| Compound | Case | Theory | Remark | Result |
|---|---|---|---|---|
| decomposition of chemisorbed or physisorbed SiCl2I to surface-bound SiClI and Cl on Co/Si-terminated CoSi(100) | - | harmonic transition-state theory on optB88-vdW//rev-vdW-DF2 | the same calculation in rev-vdW-DF2 missed its lab check on barriers | log10 of the forward rate coefficient in s⁻¹ at 200 °C 10.2; log10 of the forward rate coefficient in s⁻¹ at 300 °C 10.7; log10 of the forward rate coefficient in s⁻¹ at 400 °C 11.0; log10 of the reverse rate constant in s⁻¹ at 300 °C, per site at unit coverages 11.3 |
| dissociation of adsorbed SiHCl3 into adsorbed SiHCl2 and an adsorbed Cl atom on Si-terminated MnP-type RhSi(011) (axes b < a < c) | - | harmonic transition-state theory on optB88-vdW//rev-vdW-DF2 | the same calculation in rev-vdW-DF2 missed its lab check on barriers; the path may rise further; only an estimate, as no saddle converged | log10 of the forward rate coefficient in s⁻¹ at 200 °C 10.4; log10 of the forward rate coefficient in s⁻¹ at 300 °C 10.7; log10 of the forward rate coefficient in s⁻¹ at 400 °C 10.9; log10 of the reverse rate constant in s⁻¹ at 300 °C, per site at unit coverages -0.8; reactive sticking coefficient at 300 °C (log10) -0.6 |
| reaction iPr-amd* → CH3CH(CH3)NCCH3* + CH3CH(CH3)N* on Ni/Si-terminated NiSi(111) | iPr-amd: N,N'-diisopropylacetamidinate | harmonic transition-state theory on RPBE//rev-vdW-DF2 | - | log10 of the forward rate coefficient in s⁻¹ at 200 °C 7.8; log10 of the forward rate coefficient in s⁻¹ at 300 °C 8.7; log10 of the forward rate coefficient in s⁻¹ at 400 °C 9.4; log10 of the reverse rate constant in s⁻¹ at 300 °C, per site at unit coverages -1.0 |
| reaction Co(EtCp)* → Co(cyclo[C(CHCH3)CHCHCHCH])* + H* on Al/Co-terminated CoAl(110) | - | harmonic transition-state theory on r2SCAN+rVV10//rev-vdW-DF2 | the same calculation in rev-vdW-DF2 missed its lab check on barriers; the energy of spin polarization is rev-vdW-DF2's; the program warned about an electronic state; the slab's lower magnetic state isn't used | log10 of the forward rate coefficient in s⁻¹ at 200 °C 6.5; log10 of the forward rate coefficient in s⁻¹ at 300 °C 7.6; log10 of the forward rate coefficient in s⁻¹ at 400 °C 8.4; log10 of the reverse rate constant in s⁻¹ at 300 °C, per site at unit coverages 3.0 |
| the reaction CpH* → (Cp)* + H* on Si-terminated PtSi(011) (axes b < a < c) | - | harmonic transition-state theory on optB88-vdW//rev-vdW-DF2 | the same calculation in rev-vdW-DF2 missed its lab check on barriers; a much lower path may exist | log10 of the forward rate coefficient in s⁻¹ at 200 °C -1.0; log10 of the forward rate coefficient in s⁻¹ at 300 °C 1.5; log10 of the forward rate coefficient in s⁻¹ at 400 °C 3.3; log10 of the reverse rate constant in s⁻¹ at 300 °C, per site at unit coverages 3.7; reactive sticking coefficient at 300 °C (log10) 0.0 |
| CO2(a) → CO(a) + O(a) on the Ru(10-15) facet | - | harmonic transition-state theory on optB88-vdW//rev-vdW-DF2 | the same calculation in rev-vdW-DF2 missed its lab check on barriers | log10 of the forward rate coefficient in s⁻¹ at 200 °C 7.6; log10 of the forward rate coefficient in s⁻¹ at 300 °C 8.6; log10 of the forward rate coefficient in s⁻¹ at 400 °C 9.3; log10 of the reverse rate constant in s⁻¹ at 300 °C, per site at unit coverages -0.3; reactive sticking coefficient at 300 °C (log10) 0.0 |
| the reaction BHOC(CH3)(CHC(CH3)(O))* → BOC(CH3)(CHC(CH3)(O))* + H* on Mo(321) | - | harmonic transition-state theory on optB88-vdW//rev-vdW-DF2 | the same calculation in rev-vdW-DF2 missed its lab check on barriers | log10 of the forward rate coefficient in s⁻¹ at 200 °C 11.5; log10 of the forward rate coefficient in s⁻¹ at 300 °C 11.9; log10 of the forward rate coefficient in s⁻¹ at 400 °C 12.1; log10 of the reverse rate constant in s⁻¹ at 300 °C, per site at unit coverages 9.4 |
| HCOOH(a) → CHOH(a) + O(a) on the Cu(111) facet | - | harmonic transition-state theory on rev-vdW-DF2 | this method missed its lab check on barriers | log10 of the forward rate coefficient in s⁻¹ at 200 °C -8.0; log10 of the forward rate coefficient in s⁻¹ at 300 °C -4.5; log10 of the forward rate coefficient in s⁻¹ at 400 °C -2.1; log10 of the reverse rate constant in s⁻¹ at 300 °C, per site at unit coverages 10.1; reactive sticking coefficient at 300 °C (log10) -17.0 |